Computed values

* glassy Si50Se50: r2SCAN (remark: a learned potential made the glass) ε(0) 8.252